{"compound": "Ca2Pd4Ga3Sb", "space_group": "P-4m2", "system": "neutral Pd vacancy (site 2 of 3), 30-atom cell, from the pure elements", "method": "DFT (PBEsol)", "defect formation energy [eV]": 1.31}
{"compound": "Sc3Te4", "space_group": "Cmmm", "system": "neutral Te vacancy (4-fold site), 28-atom cell, Sc-rich", "method": "r2SCAN meta-GGA", "defect formation energy [eV]": 1.34}
{"compound": "tetragonal SnSi7Ge8", "space_group": "P-42m", "system": "neutral Si-site vacancy (site 3 of 4), 32-atom supercell, referenced to the pure elements", "method": "HSE06 hybrid DFT", "remark": "doubtful: it includes the strain energy of another functional's geometry", "defect formation energy [eV]": 3.00}
{"compound": "Ba2MgF6", "space_group": "P-3m1", "system": "neutral O interstitial, 27-atom cell, from the pure elements", "method": "HSE06 hybrid DFT", "remark": "doubtful: it includes the strain energy of another functional's geometry", "defect formation energy [eV]": 3.57}
{"compound": "LaZn5Ga7", "space_group": "C2", "system": "neutral La-on-Ga antisite (next to 7 Ga, 1 La and 6 Zn), 26-atom cell, from the pure elements", "method": "DFT (PBEsol)", "defect formation energy [eV]": -0.17}
{"compound": "CdZnSnSe4", "space_group": "I-4", "system": "neutral Sn vacancy, 35-atom cell, from the pure elements", "method": "PBEsol+D3(BJ)", "remark": "doubtful: it includes the strain energy of another functional's geometry", "defect formation energy [eV]": 4.28}
{"compound": "orthorhombic Ag3NbSe2Te2", "space_group": "Cmm2", "system": "neutral antisite Ag on the Nb sublattice, 32-atom supercell, referenced to the pure elements", "method": "r2SCAN meta-GGA", "defect formation energy [eV]": 4.77}
{"compound": "tetragonal La2Cu3GaGe4", "space_group": "P-4m2", "system": "neutral antisite Cu on the Ge sublattice (site 1 of 3), 30-atom supercell, referenced to the pure elements", "method": "r2SCAN meta-GGA", "defect formation energy [eV]": 0.56}
{"compound": "Ti4TaRu3Cu2", "space_group": "Cm", "system": "neutral Cu vacancy (14-fold site), 30-atom cell, from the pure elements", "method": "DFT (PBEsol)", "defect formation energy [eV]": 0.91}
{"compound": "orthorhombic WRuIr2O8", "space_group": "Cmm2", "system": "neutral O-site vacancy (site 2 of 4), 24-atom supercell, referenced to the pure elements", "method": "r2SCAN+rVV10", "remark": "doubtful: it includes the strain energy of another functional's geometry", "defect formation energy [eV]": 3.79}
{"compound": "trigonal In7GaTe3Se5", "space_group": "P3m1", "system": "neutral In-site vacancy (site 2 of 7), 48-atom supercell, referenced to the pure elements", "method": "rVV10", "defect formation energy [eV]": 1.67}
{"compound": "monoclinic NaSeAsS", "space_group": "Cc", "system": "neutral O interstitial, 32-atom supercell, referenced to the pure elements", "method": "OFR2", "remark": "doubtful: it includes the strain energy of another functional's geometry", "defect formation energy [eV]": -0.75}
{"compound": "TiMoNi2Al4", "space_group": "Pmm2", "system": "neutral Ni vacancy (next to 6 Al, 4 Ni and 2 Ti), 32-atom cell, from the pure elements", "method": "r2SCAN meta-GGA", "defect formation energy [eV]": 1.29}
{"compound": "tetragonal Hf2RuGe2", "space_group": "P4/mbm", "system": "neutral Hf-site vacancy, 30-atom supercell, referenced to the pure elements", "method": "r2SCAN meta-GGA", "defect formation energy [eV]": 2.90}
{"compound": "tetragonal MgAuSb", "space_group": "I-4m2", "system": "neutral Au-site vacancy, in-plane strain: -2% biaxial, plane: (001), cell size: 24 atoms, μ_i = μ_i(pure element)", "method": "PET-OMat-S (machine-learned potential)", "defect formation energy [eV]": 0.78}
{"compound": "CuZnCr4S8", "space_group": "I-4m2", "system": "neutral Cu-on-Cr antisite, 28-atom cell, from the pure elements", "method": "DFT (PBEsol)", "defect formation energy [eV]": 2.00}